DFT results

We ran r2SCAN meta-GGA on Ag2AuSbS4 (Pmn2_1, No. 31) and found that its electron density of states mass is 0.36 m_e, its effective density of conduction states at 300 K is 5.4e+18 per cm³, its distance to the next conduction band is 0.16 eV, its hole mass is 1.2 m_e, its hole density of states mass is 3.1 m_e and its effective density of valence states at 300 K is 1.3e+20 per cm³.
We ran r2SCAN+U+rVV10 on Fe(NH3)3F3 (P2_1/c, No. 14) and found that its electron density of states mass is 28 m_e, its effective density of conduction states at 300 K is 3.6e+21 per cm³, its distance to the next conduction band of its spin is 0.00 eV, its hole mass is 5.4 m_e, its hole density of states mass is 6.6 m_e and its effective density of valence states at 300 K is 4.2e+20 per cm³.
We ran r2SCAN+U on FeTi4(PO4)6 (P-1, No. 2) and found that its electron density of states mass is 16 m_e, its effective density of conduction states at 300 K is 1.7e+21 per cm³, its distance to the next conduction band of its spin is 0.00 eV, its distance to the conduction bottom of the other spin is 0.01 eV, its hole density of states mass is 15 m_e and its effective density of valence states at 300 K is 1.5e+21 per cm³.
We ran r2SCAN+U+rVV10 on LiTlMoBr6 (P-3) and found that its electron density of states mass is 4.7 m_e, its effective density of conduction states at 300 K is 2.5e+20 per cm³, its distance to the next conduction band of its spin is 2.21 eV, its hole mass is 4.8 m_e, its hole density of states mass is 9.3 m_e and its effective density of valence states at 300 K is 7.1e+20 per cm³.
When CaNi2F6 (P-31m, No. 162) is calculated with r2SCAN+U, the electron density of states mass is 9.5 m_e, the effective density of conduction states at 300 K is 7.3e+20 per cm³, the distance to the next conduction band of its spin is 0.02 eV, the distance to the conduction bottom of the other spin is 0.55 eV, the hole mass is 23 m_e and the hole density of states mass is 27 m_e.
When Co2TiO4 (Imma, No. 74) is calculated with r2SCAN+U, the electron density of states mass is 0.91 m_e, the effective density of conduction states at 300 K is 2.2e+19 per cm³, the distance to the next conduction band of its spin is 0.42 eV, the distance to the conduction bottom of the other spin is 0.14 eV, the hole mass is 1.1 m_e and the hole density of states mass is 0.69 m_e.
We ran r2SCAN+U on Cs2KUBr6 (Fm-3m, No. 225) and found that its electron density of states mass is 0.31 m_e, its effective density of conduction states at 300 K is 4.3e+18 per cm³, its distance to the next conduction band of its spin is 0.12 eV, its distance to the conduction bottom of the other spin is 0.04 eV, its hole density of states mass is 22 m_e and its effective density of valence states at 300 K is 2.5e+21 per cm³.
We ran r2SCAN+rVV10 on NaSr2Cd2Sb3 (Pnma, No. 62) and found that its electron density of states mass is 0.38 m_e, its effective density of conduction states at 300 K is 5.9e+18 per cm³, its distance to the next conduction band is 0.19 eV, its hole mass is 0.35 m_e, its hole density of states mass is 0.56 m_e and its effective density of valence states at 300 K is 1.1e+19 per cm³.
We ran r2SCAN+rVV10 on K2CeSbSe4 (P2/m, No. 10) and found that its electron density of states mass is 0.61 m_e, its effective density of conduction states at 300 K is 1.2e+19 per cm³, its distance to the next conduction band of its spin is 0.50 eV, its hole density of states mass is 26 m_e, its effective density of valence states at 300 K is 3.3e+21 per cm³ and its distance to the next valence band of its spin is 1.12 eV.
We ran r2SCAN+rVV10 on RaPbF4 (P4/nmm) and found that its electron density of states mass is 1.7 m_e, its effective density of conduction states at 300 K is 5.6e+19 per cm³, its distance to the next conduction band is 0.00 eV, its hole mass is 3.7 m_e, its hole density of states mass is 9.4 m_e and its effective density of valence states at 300 K is 7.3e+20 per cm³.
When NaZnVF6 (P-31c, No. 163) is calculated with r2SCAN+U, the electron density of states mass is 9.1 m_e, the effective density of conduction states at 300 K is 6.8e+20 per cm³, the distance to the next conduction band of its spin is 0.00 eV, the distance to the conduction bottom of the other spin is 1.19 eV, the hole density of states mass is 25 m_e and the effective density of valence states at 300 K is 3.1e+21 per cm³.
We ran r2SCAN meta-GGA on LiBeN (P2_1/c, No. 14) and found that its electron density of states mass is 0.61 m_e, its effective density of conduction states at 300 K is 1.2e+19 per cm³, its distance to the next conduction band is 0.46 eV, its hole mass is 2.3 m_e, its hole density of states mass is 4.5 m_e and its effective density of valence states at 300 K is 2.4e+20 per cm³.
When BiCuZrS4 (Imma, No. 74) is calculated with r2SCAN meta-GGA, the electron density of states mass is 0.39 m_e, the effective density of conduction states at 300 K is 6.2e+18 per cm³, the distance to the next conduction band is 0.78 eV, the hole mass is 0.63 m_e, the hole density of states mass is 1.1 m_e and the effective density of valence states at 300 K is 2.9e+19 per cm³.
When Rb3AgF7 (P4/mbm, No. 127) is calculated with r2SCAN meta-GGA, the electron density of states mass is 24 m_e, the effective density of conduction states at 300 K is 3e+21 per cm³, the distance to the next conduction band of its spin is 0.00 eV, the hole mass is 6.9 m_e, the hole density of states mass is 23 m_e and the effective density of valence states at 300 K is 2.8e+21 per cm³.
When SrMgSe2 (R-3m) is calculated with r2SCAN+rVV10, the electron density of states mass is 1.0 m_e, the effective density of conduction states at 300 K is 2.6e+19 per cm³, the distance to the next conduction band is 1.06 eV, the hole mass is 0.55 m_e, the hole density of states mass is 0.62 m_e and the effective density of valence states at 300 K is 1.2e+19 per cm³.
When BaLuCuTe2Se (Cmcm, No. 63) is calculated with r2SCAN+rVV10, the electron density of states mass is 0.48 m_e, the effective density of conduction states at 300 K is 8.4e+18 per cm³, the distance to the next conduction band is 0.57 eV, the hole mass is 0.51 m_e, the hole density of states mass is 0.58 m_e and the effective density of valence states at 300 K is 1.1e+19 per cm³.
When Cu3MgScSe4 (P-43m, No. 215) is calculated with r2SCAN meta-GGA, the electron density of states mass is 0.30 m_e, the effective density of conduction states at 300 K is 4.2e+18 per cm³, the distance to the next conduction band is 0.39 eV, the hole mass is 1.2 m_e, the hole density of states mass is 3.1 m_e and the effective density of valence states at 300 K is 1.3e+20 per cm³.
When MgGa2Te4 (I-42m) is calculated with r2SCAN+rVV10, the electron density of states mass is 0.20 m_e, the effective density of conduction states at 300 K is 2.3e+18 per cm³, the distance to the next conduction band is 1.13 eV, the hole mass is 0.54 m_e, the hole density of states mass is 2.2 m_e and the effective density of valence states at 300 K is 8.1e+19 per cm³.
When Cs2RuCl6 (Fm-3m) is calculated with r2SCAN+rVV10, the electron density of states mass is 5.0 m_e, the effective density of conduction states at 300 K is 2.8e+20 per cm³, the distance to the next conduction band of its spin is 0.02 eV, the hole mass is 6.5 m_e, the hole density of states mass is 5.8 m_e and the effective density of valence states at 300 K is 3.5e+20 per cm³.
We ran r2SCAN meta-GGA on La2W2O9 (P-1) and found that its electron density of states mass is 5.0 m_e, its effective density of conduction states at 300 K is 2.8e+20 per cm³, its distance to the next conduction band is 0.31 eV, its hole mass is 3.7 m_e, its hole density of states mass is 4.3 m_e and its effective density of valence states at 300 K is 2.3e+20 per cm³.
When Li2NpSbTe4 (P2/m, No. 10) is calculated with r2SCAN+rVV10, the electron density of states mass is 0.48 m_e, the effective density of conduction states at 300 K is 8.5e+18 per cm³, the distance to the next conduction band of its spin is 0.00 eV, the hole mass is 0.52 m_e, the hole density of states mass is 1.4 m_e and the effective density of valence states at 300 K is 4e+19 per cm³.
We ran r2SCAN+rVV10 on CsAuNpS3 (Cmcm, No. 63) and found that its electron density of states mass is 6.2 m_e, its effective density of conduction states at 300 K is 3.8e+20 per cm³, its distance to the next conduction band of its spin is 0.00 eV, its distance to the conduction bottom of the other spin is 0.77 eV, its hole mass is 2.0 m_e and its hole density of states mass is 1.6 m_e.
When Ca8AuBi5 (I-4, No. 82) is calculated with r2SCAN+rVV10, the electron density of states mass is 5.3 m_e, the effective density of conduction states at 300 K is 3e+20 per cm³, the distance to the next conduction band is 0.16 eV, the hole mass is 0.78 m_e, the hole density of states mass is 1.8 m_e and the effective density of valence states at 300 K is 6.1e+19 per cm³.
When SrNiCo2F8 (P2/m, No. 10) is calculated with r2SCAN+U, the electron density of states mass is 22 m_e, the effective density of conduction states at 300 K is 2.6e+21 per cm³, the distance to the next conduction band of its spin is 0.00 eV, the hole mass is 46 m_e, the hole density of states mass is 20 m_e and the effective density of valence states at 300 K is 2.3e+21 per cm³.